1. the reaction Al(CH3)3Cl* → Al(CH3)2Cl* + CH3* on Rh(211): optB88-vdW//rev-vdW-DF2 (remark: the same calculation in rev-vdW-DF2 missed its lab check; a pose with a barely broken bond is lower) activation barrier relative to the adsorbed reactant 0.02 eV
2. one oxygen atom incorporated substitutionally on the titanium sublattice 1.0 Å beneath the C49-TiSi2(021) surface terminated by silicon, axes a < c < b, O relaxes off the site: rev-vdW-DF2 (remark: the real surface would probably be partly covered by its own adatoms) z(O) − z(top atoms of clean surface) 0.32 Å, deviation of the oxygen atom from the regular lattice position 2.37 Å, shortest O–Si distance 1.77 Å, shortest O–Ti distance 2.12 Å, Bader net atomic charge Q(O) -1.56 e, maximum atomic displacement d_max in the host 0.16 Å
3. amorphous indium gallium zinc oxide with an atomic ratio of In:Ga:Zn = 2:1:3, O atom (bonded to 1 In, 1 Ga and 2 Zn at 1.90 to 2.12 Å), melt-quench model no. 2, without defects: HSE06 on r²SCAN geometries (remark: such values missed their lab check; a learned potential made the glass) NQCC C_Q for ¹⁷O -3.40 MHz
4. 4H-SiC, defect pair of the Si vacancy and a F dopant on a C site, hk configuration, Si(h) and C(k) sites, total magnetic moment 1 μ_B for q = +2 and 2 μ_B for q = +1: r²SCAN (remark: may be a broken-symmetry spin state; such barriers missed their lab check, and real ones can be far lower) height of the crossing point above the initial-state minimum in the configuration coordinate diagram, hole capture at q = +1 0.01 eV, activation barrier for capture of a hole at charge +1, Marcus model 0.01 eV
5. amorphous InGaZnO4 (cooled at 270 K/ps), Zn atom (bonded to 4 O; 3.33 Å from the defect) at interstitial H (charge +1; as a hydroxyl; nearest metals In at 2.4 Å, In at 2.6 Å, Zn at 2.8 Å, Zn at 2.8 Å and Ga at 2.8 Å): LAK on r²SCAN geometries (remark: such values missed their lab check; a learned potential made the glass; the sign means little, as η is near 1) ⁶⁷Zn quadrupolar coupling constant C_Q -23.9 MHz
6. individual Co adatom on Ru(0001) at +3% (tensile) in-plane biaxial strain: RPBE (remark: the same calculation in r2SCAN+rVV10 missed its lab check on metal adatoms) ΔE_ads from the free atom (negative = exothermic) -3.684 eV
7. clean c-TaN(100) with a distorted structure, C atom (in C3H10NSi; bonded to 3 H and Si, and to Ta of the surface) of reacted SiMe3(NHSiMe3) (split into C3H10NSi (on Ta) and C3H9Si (on Ta)), coverage 0.65 × 10¹⁴ cm⁻²: PBEsol ΔSCF on r²SCAN+rVV10 geometries (remark: not checked against measurements; the thin slab distorts; the surface is metastable, as it has a lower form; the slab is probably too thin, so it may be 0.4 eV off; other products may be lower) core-level C 1s binding-energy shift (relative to C bonded to 3 H and Si in gaseous SiMe3(NHSiMe3), after adding the adsorbate-free surface's work function) -1.44 eV
8. amorphous In-Ga-Zn oxide (In:Ga:Zn = 1:3:2), O atom (bonded to 2 Ga and 1 Zn; 2.78 Å from the defect) at interstitial H (charge -1; as H on metal; nearest metals Zn at 1.6 Å, In at 2.1 Å, Ga at 2.4 Å, Ga at 3.1 Å and Ga at 3.2 Å): LAK on r²SCAN geometries (remark: such values missed their lab check; a learned potential made the glass; usually not the lowest form at this charge; includes a lasting rearrangement of the glass) NQCC C_Q for ¹⁷O 4.16 MHz
9. gaseous GeCl3(OtBu)⁻, doublet, anion of: (tert-butoxy)trichlorogermane: ωB97X-D3(BJ) widest angle at germanium between Ge–Cl and Ge–O bonds 99 degrees
10. free pair of neutral argon and silver atoms, lowest-energy electronic solution found, vs. two non-interacting atoms: scalar-relativistic Hartree-Fock (remark: not checked against measurements) pair potential V(r) at r = 0.6 Å 893.7 eV, pair potential V(r) at r = 0.7 Å 535.4 eV, pair potential V(r) at r = 0.8 Å 318.0 eV, pair potential V(r) at r = 0.9 Å 195.2 eV, pair potential V(r) at r = 1 Å 125.0 eV, pair potential V(r) at r = 1.1 Å 82.87 eV
11. rock salt AlN with Mg on 8.33% of the cation sites and Ta on 4.17% of the cation sites, stress-free, one quasi-random Al42Mg4Ta2N48 cell: HSE06 on r²SCAN+rVV10 geometries (remark: not checked against measurements) E_VBM − E_VBM(wurtzite), aligned at the anions 0.68 eV, CBO with respect to the wurtzite phase (anion-aligned, positive if higher than in wurtzite) -0.63 eV
12. clean Si(001)-2×1, with its top layer of Sb, reaction Ga (adatom) + Sb (top layer) → Ga (top layer) + Sb (adatom) (incorporation of an adatom), 2.36 nm² surface cell: r²SCAN+rVV10 change in the cell's outward dipole (with Ga in the top layer, and the Sb atom that it displaced as an adatom nearby, from the slab with Ga as an adatom) -0.05 e Å
13. a-Si3N4 surface bearing 4.3 NH2 groups and 4.3 NH groups per nm², reaction CHO2* + H* → H2 + CO2* at a full inhibitor layer of HCOOH (bound by HCOOH + NH2* → CHO2* + NH3; 4.3 per nm²), 1.16 nm² surface unit cell: optB88-vdW//r²SCAN+rVV10 (remark: r2SCAN+rVV10 missed its lab check on layers' densities and losses; its edge-sharing tetrahedra may be unusually reactive; one patch of a glass that a learned potential made; the slab has a lower form) activation energy (E_act) 3.46 eV, ΔE_rxn (separated products) 1.94 eV
14. clean NiSi(010) (Pnma setting, b the shortest axis), surface Si atom (bonded to H, 4 Ni and Si; 0.1 Å above the adsorbate-free surface's top heavy atom) beside reacted H2S (split into SH (on Si) and H (on Si)), coverage 0.89 × 10¹⁴ cm⁻²: PBEsol ΔSCF on r²SCAN+rVV10 geometries (remark: its lab check passed, but had no case like this; the thin slab distorts; the surface is metastable, as it has a lower form; other products may be lower) silicon 2p3/2 electron binding energy below the Fermi level after calibration against a single experimental peak 99.33 eV, Si 2p3/2 relative binding energy (substrate line set to zero) -0.44 eV
15. interstitial H in amorphous In-Zn oxide (In:Zn = 1:3), 153-atom sample no. 1, Fermi level at the conduction band minimum, against ½H2: DD-PBE0 (remark: a learned potential made the glass; the activation energy is too high, to judge by measurements) E_form,min + E_mig (long-range), charge +1 0.33 eV
16. an adlayer of atomic F on Si-terminated Mo5Si3(110), 1.01 nm² cell: RPBE//rev-vdW-DF2 (remark: not checked against measurements) average formation energy per adsorbate at a coverage of 1.0 nm⁻², relative to gas-phase F2 -3.63 eV, average formation energy per adsorbate at a coverage of 4.0 nm⁻², relative to gas-phase F2 -3.56 eV, average formation energy per adsorbate at a coverage of 6.0 nm⁻², relative to gas-phase F2 -3.51 eV, average formation energy per adsorbate at a coverage of 8.0 nm⁻², relative to gas-phase F2 -3.44 eV, average formation energy per adsorbate at a coverage of 9.9 nm⁻², relative to gas-phase F2 -3.40 eV, average formation energy per adsorbate at a coverage of 11.9 nm⁻², relative to gas-phase F2 -3.34 eV
17. the gas-phase dissociative electron attachment e⁻ + ReOCl3 → ReOCl2 + Cl⁻: CCSD(T)//ωB97X-D3(BJ) (remark: not checked against measurements; some of this molecule's thresholds have a large triples correction) 0 K thermochemical limit for the reaction -0.55 eV
18. the transition state in the aqueous cleavage of the Si-Si bond of Si(SiH3)2(OH)-SiH3 (a cluster model of silicon) by water, 2 further explicit waters, in pure water, direct path with no adduct; at this point: Si-O forms, Si-Si breaks and 4 H transfers: B3LYP-D4/C-PCM interatomic distance r(Si-Si) for the bond to the departing group 3.760 Å, magnitude of the imaginary vibrational frequency 43 cm^-1, internuclear distance of the nascent Si–O bond 1.689 Å, angle θ between the incipient bond and the bond to the leaving group (LG) 165 degrees
19. silicon (100)-(2×1) with a single hydrogen on each dimer atom, after 6.8 H per nm² are replaced by chlorine, reaction H(surface) + HCl(g) → Cl(surface) + H2(g), surface unit cell of 1.18 nm²: r²SCAN+rVV10 (remark: this method missed its lab check on metals) average ΔE of reaction over the coverage range from zero to the present coverage -0.81 eV, mean ΔE_rxn from 5.1 nm⁻² up to this coverage -0.77 eV
20. Ce-alloyed polar Pca2₁ Hf0.5Zr0.5O2 with Ce on 6.25% of cation sites, (111) layer biaxially strained by +1%, one Hf15Zr15Ce2O64 quasirandom cell, no configurational averaging: r²SCAN+rVV10 effective coordination number of Ce 6.7, average bond length of Ce 2.269 Å, effective coordination number of Hf 6.7, average bond length of Hf 2.142 Å, effective coordination number of Zr 6.7, average bond length of Zr 2.153 Å
21. Ce-substituted HfO2 (monoclinic, P21/c) with a Ce cation fraction of 6.25%, epitaxially strained to the (001) plane of the polar phase at -1% biaxial strain, in its own lowest-energy orientation, single Hf30Ce2O64 SQS: r²SCAN+rVV10 Bader charge of Ce (average) 2.41 e, Bader charge of Hf (average) 2.72 e, Bader charge of O (average) -1.35 e
22. amorphous indium gallium zinc oxide with an atomic ratio of In:Ga:Zn = 2:1:1, O vacancy holding one H (charge 0; as H on metal; the missing O was bonded to 3 In and 1 Zn; nearest metals Ga at 1.7 Å, In at 1.8 Å, In at 2.3 Å, Zn at 2.9 Å and In at 3.6 Å): HSE (remark: not checked against measurements; a learned potential made the glass) energy relative to the average of the two neighboring charge states (positive if this form is never stable) 1.35 eV
23. bare Mo(110) surface, bis(acetylacetonato)dioxomolybdenum adsorbed on a full inhibitor layer of aniline (bound by aniline → C6H6N* + ½ H2; 2.6 per nm²), 1.54 nm² surface unit cell: transition-state theory on optB88-vdW//r²SCAN+rVV10 (remark: not checked against measurements; with estimated vibrations) Arrhenius Ea for molecular desorption at 250 °C 1.23 eV, decadic logarithm of the molecular desorption rate constant in s⁻¹ at 150 °C 3.9, decadic logarithm of the molecular desorption rate constant in s⁻¹ at 250 °C 6.8, decadic logarithm of the molecular desorption rate constant in s⁻¹ at 350 °C 8.6
24. W5Si3 (I4/mcm), interstitial W, having pushed one Si off its site: r²SCAN + dilute-defect thermodynamics (remark: not checked against measurements; may not be converged with the cell's size) E_f,eff (low T, stoichiometric composition) 5.58 eV
25. amorphous GaZnO_x (Ga/Zn = 1/1), O atom (bonded to 4 Zn; 2.92 Å from the defect) at an O vacancy holding one H (charge +1; as H on metal; the missing O was bonded to 2 Ga and 2 Zn; nearest metals Zn at 1.6 Å, Zn at 1.9 Å, Ga at 3.1 Å, Zn at 3.1 Å and Ga at 3.2 Å): r²SCAN (remark: such values missed their lab check; a learned potential made the glass; includes a lasting rearrangement of the glass) NQCC C_Q for ¹⁷O 1.86 MHz, asymmetry ηQ of the quadrupole coupling tensor 0.29
26. Σ17 (530)[001] symmetric tilt grain boundary in bcc Ta: LAK + Landauer transport (remark: the same calculation in r2SCAN missed its lab check) Sharvin-corrected specific resistance 0.715 fΩ m², mean electron reflection probability 54.2 %, G/A (Landauer) 0.7578 ×10¹⁵ S/m²
27. Ni5Al3 (Cmmm, No. 65), O interstitial, in the setting with a < b: r²SCAN (remark: not checked against measurements) formation energy relative to the most stable O site in the extreme Ni-rich limit, where a native defect has zero formation energy 0.43 eV, formation energy relative to the most stable O site in the extreme Al-rich limit, where a native defect has zero formation energy 0.76 eV, E_f − E_f,min for O sites at mid-range chemical potentials 0.60 eV
28. LiRh2Ge (Fm-3m, No. 225), structure optimized with r2SCAN: LAK + Boltzmann transport with a constant mean free path (remark: the same calculation in r2SCAN missed its lab check) apparent Hall density at T = 295 K based on the magnitude of the average RH 2.08 ×10²² cm⁻³, Hall mobility at 295 K divided by the mean free path in nm 2.71 cm² V⁻¹ s⁻¹
29. BH3 adsorbed on the α-quartz SiO2 (0001) surface (9.7 geminal silanols nm⁻²), molecular adsorption, coverage 0.70 nm⁻²: rev-vdW-DF2//r²SCAN+rVV10 (remark: the same calculation in r2SCAN+rVV10 missed its lab check; counts from the monomer, though the vapour can be largely dimers) E_slab+ads − E_slab − E_ads,free -0.89 eV
30. slab model of the orthorhombic Pca21 Hf0.5Zr0.5O2 (100) surface (free-standing, 6 cation layers), polar direction c, Hf/Zr/Hf/Zr plane sequence, each surface loses 1 O per 26 Å² cell and gains 2 Cl per O lost: one-shot HSE06 on r²SCAN+rVV10 orbitals and geometries (remark: not checked against measurements; the k-mesh can miss a band edge) ionization energy at the positive polar face 8.70 eV, ionization energy of the negative polar surface 9.01 eV, electron affinity χ of the positively poled surface 4.30 eV, electron affinity χ of the negatively poled surface 4.61 eV, calculated bandgap (counting any surface states) 4.40 eV
31. wurtzite GaN, defect pair of the H interstitial and an O dopant on a N site, charge state 0: r²SCAN Bader charge on a single N atom at 3.6 Å from the defect centre -1.60 e, avg. Bader charge (2 Ga sites, 3.8 Å from defect center) 1.61 e, Bader charge on a single N atom at 4.1 Å from the defect centre -1.62 e
32. cyclo[CH2CH2CHCHCH]* on Si-terminated TiSi(210) (b < c < a setting): r²SCAN+rVV10//rev-vdW-DF2 (remark: the same calculation in rev-vdW-DF2 missed its lab check) energy of formation from CH4(g) and H2(g) 5.28 eV